First-principles data

C diffusion along the coincident-site Mo(110)/TiN(111) heterointerface (Ti-terminated TiN), 14:13 supercell match, relative rotation 0.8°, with the strain (0.2% and -2.7%) applied to TiN by r²SCAN (remark: this method missed its lab check; an idealized interface) -> activation energy for migration of interstitial C along [1̄11] 2.40 eV, activation energy for migration of interstitial C along [11̄2] 2.40 eV
C diffusion along the coherent interface of Rh(111) with Ru(0001), 1:1 surface cells in registry, relative rotation 0°, ruthenium strained by -0.6% and -0.6% by PBEsol (remark: the same calculation in r2SCAN missed its lab check; an idealized interface) -> activation energy for migration of interstitial C along [1̄01] 1.76 eV, activation energy for migration of interstitial C along [12̄1] 1.76 eV